First-principles data

Task: estimate the optB88-vdW//r2SCAN+rVV10 result for tricarbonyl(1,3-cyclohexadiene)ruthenium adsorbed on a full inhibitor layer of 3-hexyne (bound by hexyne → C6H9* + ½ H2; 2.8 per nm²) on bare TiN(100) (1.78 nm² cell) (remark: not checked against measurements).
Answer: adsorption energy for molecular (undissociated) adsorption, negative if favourable -0.68 eV

Task: estimate the transition-state theory on rev-vdW-DF2//r2SCAN+rVV10 result for the reaction CCTBA → Co2(CO)5(C6H10)* + CO* (CCTBA = dicobalt hexacarbonyl tert-butylacetylene) on clean Co(0001) (1.47 nm² cell, gas at 10 Pa) (remark: this method missed its lab check on sticking probabilities; from a constrained structure, not a true saddle; with estimated vibrations).
Answer: log10 of the surface reaction rate constant relative to the adsorbed state, k in s⁻¹, T = 250 °C 9.7

Q: What does transition-state theory on HSE06-D3(BJ)//r2SCAN+rVV10 give for the reaction Ru(cymene)(chd·H)* + H2 → Ru(chd·H)(H2)* + cymene (with further changes of bonds) on a-SiO2 (4.1 OH nm⁻²) bearing O-Ru(cymene)(chd·H)* from O-H* + Ru(cymene)(chd) → O-Ru(cymene)(chd·H)* (1.45 nm² cell, gas at 10 Pa) (remark: not checked against measurements; a lower path may exist; one patch of a glass that a learned potential made; other bonds change too; the precursor's own reaction is doubtful; the saddle covers only part of the step; the slab has a lower form; with estimated vibrations)?
A: The log kb (base 10, backward reaction, s⁻¹) at 250 °C is 8.4.

Q: What does transition-state theory on rev-vdW-DF2//r2SCAN+rVV10 give for the reaction [C6H5O]* + Ru(EtCp)2 → EtCp* + [C6H5O]Ru(EtCp) (Ru(EtCp)2 = bis(ethylcyclopentadienyl)ruthenium) at a full inhibitor layer of phenol (bound by phenol → C6H5O* + H*; 1.7 per nm²) on amorphous Si3N4 with 4.3 NH2 and 4.3 NH per nm² (1.16 nm² cell, gas at 10 Pa) (remark: not checked against measurements; from a constrained structure, not a true saddle; its edge-sharing tetrahedra may be unusually reactive; one patch of a glass that a learned potential made; the final products' energy is unknown; the slab has a lower form; with estimated vibrations)?
A: The log10 of the site-normalised net rate (s⁻¹) at 150 °C, parallel reactions not considered is -55.3, the log10 of the site-normalised net rate (s⁻¹) at 250 °C, parallel reactions not considered is -45.0 and the log10 of the site-normalised net rate (s⁻¹) at 350 °C, parallel reactions not considered is -38.0.

Q: What does rev-vdW-DF2//r2SCAN+rVV10 give for bis(ethylcyclopentadienyl)ruthenium adsorbed on a full inhibitor layer of 3-hexyne (bound by hexyne + H* → C6H11*; 2.7 per nm²), less one molecule per cell, on native oxide of molybdenum, modeled as amorphous MoO3 with 4.1 OH per nm² (1.46 nm² cell) (remark: not checked against measurements; one patch of a glass that a learned potential made)?
A: The adsorption energy for molecular (undissociated) adsorption, negative if favourable is -0.73 eV.

Task: estimate the r2SCAN+rVV10 result for tetrakis(ethylmethylamido)hafnium adsorbed on hydroxylated monoclinic HfO2(-111) surface with 2.3 terminal and 2.3 bridging OH groups per nm² (1.31 nm² cell).
Answer: shift in the slab cell's dipole moment caused by adsorption (positive end towards vacuum counted as positive) 0.32 e Å, ZPVE contribution to the adsorption energy 0.24 eV and harmonic entropy change of adsorption, ΔS_ads(250 °C, 1 bar) -332 J/(mol K)

Task: estimate the rev-vdW-DF2//r2SCAN+rVV10 result for the reaction Si2H6 → SiH2(SiH3)* + H* on bare Ge(100) in the p(2×2) buckled-dimer reconstruction (1.28 nm² cell) (remark: not checked against measurements).
Answer: energy change of reaction from isolated reactants to adsorbed products -1.13 eV

Q: What does transition-state theory on optB88-vdW//r2SCAN+rVV10 give for the reaction Ru(tmm)(CO)3 → C7H5O3Ru* + H* (by C-H scission, and then H2O leaves to the gas; Ru(tmm)(CO)3 = tricarbonyl(trimethylenemethane)ruthenium) at a full inhibitor layer of aniline (bound by aniline + OH* → C6H6N* + H2O; 3.6 per nm²) on wurtzite CoO(0001) with 5.7 bridging OH per nm² (a model of cobalt's native oxide) (1.40 nm² cell, gas at 10 Pa) (remark: not checked against measurements; an upper limit; assumes that the by-product leaves freely; from a constrained structure, not a true saddle; other bonds change too; the final products' energy is unknown; the product isn't quite the equation's; this method nearly closes the oxide's gap; with estimated vibrations)?
A: The log10 of the site-normalised net rate (s⁻¹) at 150 °C, parallel reactions not considered is -12.9, the log10 of the site-normalised net rate (s⁻¹) at 250 °C, parallel reactions not considered is -10.6 and the log10 of the site-normalised net rate (s⁻¹) at 350 °C, parallel reactions not considered is -9.0.

Task: estimate the transition-state theory on r2SCAN+rVV10 result for the reaction Mo(CO)6 → Mo(CO)6* (between the inhibitors) at a full inhibitor layer of trimethylamine (bound by NMe3 → C3H8N* + ½ H2; 3.3 per nm²) on clean Mo(110) (1.54 nm² cell, gas at 10 Pa) (remark: not checked against measurements; from a constrained structure, not a true saddle; the top may be a constrained point on the way into the layer; the top may be too high; with estimated vibrations).
Answer: log10 of the site-normalised net rate (s⁻¹) at 150 °C, parallel reactions not considered 4.0, log10 of the site-normalised net rate (s⁻¹) at 250 °C, parallel reactions not considered 3.0 and log10 of the site-normalised net rate (s⁻¹) at 350 °C, parallel reactions not considered 2.0

Task: estimate the r2SCAN+rVV10 result for the reaction Ru(dmbd)(CO)3 → RuC9H10O3* (in which its C bonds to the surface's N; Ru(dmbd)(CO)3 = tricarbonyl(2,3-dimethylbutadiene)ruthenium) on clean distorted cubic-phase TaN(100) (1.54 nm² cell) (remark: not checked against measurements; a structure isn't fully relaxed; the ideal slab's distortion is peculiar to this cell).
Answer: energy change of reaction from isolated reactants to adsorbed products -2.93 eV

Task: estimate the transition-state theory on optB88-vdW//r2SCAN+rVV10 result for the reaction F* + Hf(MeCp)2Me(OMe) → Me* + Hf(MeCp)2F(OMe) (Hf(MeCp)2Me(OMe) = methoxo(methyl)bis(methylcyclopentadienyl)hafnium) on amorphous Al2O3 slab terminated by 7.2 F per nm² (2.22 nm² cell, gas at 10 Pa) (remark: r2SCAN+rVV10 missed its lab check on sticking probabilities; a lower path may exist; an unconfirmed saddle; one patch of a glass that a learned potential made; other bonds change too; the slab has a lower form; with estimated vibrations).
Answer: log10 of the site-normalised net rate (s⁻¹) at 150 °C, parallel reactions not considered -6.2, log10 of the site-normalised net rate (s⁻¹) at 250 °C, parallel reactions not considered -2.5, log10 of the site-normalised net rate (s⁻¹) at 350 °C, parallel reactions not considered -0.2 and log10 of the site-normalised net rate (s⁻¹) at 450 °C, parallel reactions not considered 0.2

Q: What does HSE06-D3(BJ)//r2SCAN+rVV10 give for the reaction MoF6 → MoF5* + F* on hydroxylated hexagonal La2O3(0001) (10.0 OH/nm²) (1.20 nm² cell) (remark: r2SCAN+rVV10 missed its lab check on barriers; other bonds change too; the slab has a lower form; the surface has many forms, and lower ones may exist)?
A: The apparent activation energy relative to the separated reactants is -2.72 eV.

Q: What does r2SCAN+rVV10 give for the reaction Si-H* + B2H6 → Si-B2H5* + H2 on (2×1)-reconstructed Si0.5Ge0.5(100) with each dimer atom capped by one H (1.22 nm² cell) (remark: not checked against measurements; one random arrangement of the alloy)?
A: The energy change of reaction from isolated reactants to adsorbed products is -0.05 eV, the ΔE, separated reactants → separated products is -0.01 eV and the byproduct desorption energy, E_des is 0.04 eV.

Q: What does r2SCAN+rVV10 give for dimethylbis(methylcyclopentadienyl)hafnium adsorbed on model ruthenium native oxide, disordered RuO2 on Ru(0001), OH density 3.8 per nm² (1.57 nm² cell) (remark: one patch of a glass that a learned potential made)?
A: The d(C_ads–Ru_surf), shortest is 2.16 Å, the maximum relative elongation of the molecule's Hf–C bonds on adsorption is 14 % and the Bader charge of the adsorbate is 0.57 e.

Task: estimate the r2SCAN+rVV10 result for the reaction Si-H* + MoO2(acac)2 → Si-MoO2(acac)* + Hacac (MoO2(acac)2 = bis(acetylacetonato)dioxomolybdenum) on Si(100)-(2×1), with one H on each dimer atom (2.36 nm² cell).
Answer: Mo–Si bond length of the newly formed bond in the product 2.61 Å

Q: What does transition-state theory on optB88-vdW//r2SCAN+rVV10 give for the reaction ZrCp(NMe2)3 → Zr(C5H5)(NMe2)2* + NMe2* (ZrCp(NMe2)3 = (cyclopentadienyl)tris(dimethylamido)zirconium) at a full inhibitor layer of (dimethylamino)trimethylsilane (bound by SiMe3(NMe2) → SiC5H14N* + ½ H2; 2.0 per nm²) on clean W(110) (1.48 nm² cell, gas at 10 Pa) (remark: not checked against measurements; a product has no bond to the surface, and might desorb; an unconfirmed saddle; the inhibitors move aside, over an unknown barrier; the product can fall back, so it assumes a further step that takes 1 s; with estimated vibrations)?
A: The log10 of the site-normalised net rate (s⁻¹) at 150 °C, parallel reactions not considered is -29.5, the log10 of the site-normalised net rate (s⁻¹) at 250 °C, parallel reactions not considered is -25.2 and the log10 of the site-normalised net rate (s⁻¹) at 350 °C, parallel reactions not considered is -22.4.